Simulation summary

We ran r2SCAN+U on Na5Cu3Ti4O12 (C2/m) and found that its net magnetization is 0.0 μ_B/atom.
We ran r2SCAN meta-GGA on AuGeP (R3m) and found that its incompressibility is 77 GPa.
When AuGaO2 (P6_3/mmc) is calculated with r2SCAN+rVV10, the net magnetization is 0.0 μ_B/atom.
We ran r2SCAN meta-GGA on Te5Se (P2/c) and found that its incompressibility is 11 GPa.
When CaIn2N2 (R-3m) (temperature: 300, grain: 20) is calculated with Boltzmann equation in PET-MAD, on a structure that the potential relaxed and DFT didn't, the mean lattice thermal conductivity κL at room temperature (BTE, machine learning potential) is 12.29 W m-1 K-1, the lattice thermal conductivity along the most conductive direction at room temperature from the Boltzmann transport equation with a machine-learned potential is 13.51 W m-1 K-1, the smallest eigenvalue of κ_lat (ML potential, phonon BTE, T = 300 K) is 9.86 W m-1 K-1, the ratio of maximum to minimum directional lattice thermal conductivity at room temperature from the Boltzmann transport equation with a machine learning interatomic potential is 1.37, the average lattice thermal conductivity without isotope scattering at room temperature from the Boltzmann transport equation with a machine-learned interatomic potential is 12.36 W m-1 K-1 and the mean ratio of phonon linewidth to phonon frequency at room temperature from the Boltzmann equation with MLIP force constants is 1.90 %.
We ran r2SCAN meta-GGA on RuOsGa2Al2 (P4/mmm) and found that its E_form is -0.5 eV atom⁻¹.
When a (311) slab of MgPdAs (F-43m) is calculated with GGA-PBEsol, the surface energy per unit area is 1.0 J m-2.
We ran r2SCAN meta-GGA on BeW6O12 (R3) (temperature: 300) and found that its κL along c at room temperature (r2SCAN-BTE) is 19.45 W m-1 K-1.
When TaMo3 (Fm-3m) (spin-orbit: if heavy) is calculated with the Boltzmann equation for a metal (on r2SCAN's electron-phonon coupling, with PBEsol's spin-orbit correction), the phonon-limited electrical resistivity at room temperature is 6.33 μΩ-cm, the r2SCAN electron-phonon resistivity at room temperature in the lowest-resistivity direction, including any SOC correction is 6.33 μΩ-cm, the r2SCAN electrical resistivity anisotropy ratio (max/min, including any SOC correction) is 1.00, the r2SCAN electron mean free path at room temperature, including any spin-orbit correction is 14.4 nm, the r2SCAN Drude scattering time τ of electrons at room temperature, including any SOC correction is 15.3 fs and the ρ(300 K) for 8 nm × 8 nm wire (r2SCAN, SOC-corrected where applicable) is 17.4 μΩ-cm.
When La5Ir3 (P4/ncc) is calculated with r2SCAN meta-GGA, the shear modulus G is 14 GPa and the E-modulus is 39 GPa.
When Cs2Hg2CdSe3S (C2/m) is calculated with r2SCAN meta-GGA, the computed energy gap is 1.9 eV.
When Hf5Se8 (C2/m) is calculated with r2SCAN+rVV10, the incompressibility is 70 GPa.